rigid-ion Morse (force field) predicts that ScZnAlO4 in Imma has a bulk modulus of 193 GPa.